Calculated properties

Q: What does optPBE-vdW give for tetragonal CaCoNiSi2 (space group I-4m2, no. 119) (using the CaCoNiGe2 cell parameters)?
A: The density of states within about 0.2 eV of the Fermi level is 0.657 states/eV per atom, the spin polarisation near the Fermi level is -3.53 % and the largest spin moment on one atom is 0.586 μB.

Q: What does v2-sregTM give for Mn2AlAu (space group P4/mmm) (on the lattice of Mn2AlZn)?
A: The density of states within about 0.2 eV of the Fermi level is 0.926 states/eV per atom, the mean Fermi velocity is 2.232 10⁵ m/s, the spin polarisation near the Fermi level is -61.73 % and the largest spin moment on one atom is 2.621 μB.

Q: What does GGA-PBEsol give for monoclinic Pd2Cu3Au3 (space group P2/m, no. 10)?
A: The density of states within about 0.2 eV of the Fermi level is 0.429 states/eV per atom.

Q: What does BLYP give for tetragonal TaNi4Al5 (space group P4/mmm, no. 123)?
A: The density of states within about 0.2 eV of the Fermi level is 0.388 states/eV per atom.

Task: estimate the HSE06 result for L1₁-ordered PtCu (under uniaxial strain of -1.5% in the [11-20] direction).
Answer: density of states within about 0.2 eV of the Fermi level 0.270 states/eV per atom and mean Fermi velocity 11.45 10⁵ m/s

Task: estimate the HSE06 result for cubic Zn3CuSe4 (space group P-43m, no. 215) (remark: doubtful: the average over energy may be far from the value at the Fermi level itself, and can even change the other way).
Answer: density of states within about 0.2 eV of the Fermi level 0.403 states/eV per atom

Q: What does GGA-PBEsol give for tetragonal Ba2Cu2AsSbF2 (space group P4mm, no. 99) (+2.4% (001) biaxial strain)?
A: The density of states within about 0.2 eV of the Fermi level is 0.339 states/eV per atom and the mean in-plane stress, positive in tension is 1.738 GPa.

Q: What does GGA-PBEsol give for tetragonal In4GeTe3 (space group I4/mmm, no. 139)?
A: The density of states within about 0.2 eV of the Fermi level is 0.337 states/eV per atom.

Q: What does GGA-PBEsol give for tetragonal LaAu4Zn3 (space group P4/mmm, no. 123)?
A: The density of states within about 0.2 eV of the Fermi level is 0.463 states/eV per atom.

Task: estimate the r²SCAN result for orthorhombic Zr3NbTi2Ge4 (space group Amm2, no. 38) (+1.6% (100) biaxial strain).
Answer: density of states within about 0.2 eV of the Fermi level 0.728 states/eV per atom, energy relative to the unstrained cell 6.716 meV/atom and mean in-plane stress, positive in tension 3.736 GPa

Q: What does HSE06 give for Cr3Si-type V3Ge (+1.5% axial strain along [110] at fixed cross-section) (remark: doubtful: the cells may differ in a second way, such as a distortion that only some of them made, so their differences needn't come from the stated change)?
A: The density of states within about 0.2 eV of the Fermi level is 0.859 states/eV per atom, the energy relative to the unstrained cell is 1.531 meV/atom and the uniaxial stress, positive in tension is 3.974 GPa.

Task: estimate the LDA result for tetragonal MnFe4Al3 (space group P4/mmm, no. 123) (under uniaxial strain of +2% in the [001] direction) (remark: doubtful).
Answer: density of states within about 0.2 eV of the Fermi level 0.943 states/eV per atom, spin polarisation near the Fermi level 53.91 %, largest spin moment on one atom 1.439 μB, magnetocrystalline anisotropy (positive for an easy axis) 0.032 meV/atom, magnetocrystalline anisotropy per volume (positive for an easy axis) 0.467 MJ/m³ and orbital moment of the most magnetic element 0.020 μB

Q: What does GGA-PBEsol give for tetragonal Ba2LiAg3Sn4 (space group P-4m2, no. 115)?
A: The density of states within about 0.2 eV of the Fermi level is 0.543 states/eV per atom.

Task: estimate the r2SCAN+D3(BJ)-ATM result for orthorhombic La2Cu2AlGa5 (space group Amm2, no. 38) (under uniaxial strain of +2.4% in the [001] direction).
Answer: density of states within about 0.2 eV of the Fermi level 0.304 states/eV per atom, energy relative to the unstrained cell 3.483 meV/atom and uniaxial stress, positive in tension 2.241 GPa

Q: What does rev-vdW-DF2 give for tetragonal TaMoN (space group P4/nmm, no. 129) (pressure: 6 GPa)?
A: The density of states within about 0.2 eV of the Fermi level is 0.265 states/eV per atom.

Q: What does r²SCAN give for In4AsSb3 (space group I222)?
A: The density of states within about 0.2 eV of the Fermi level is 0.392 states/eV per atom.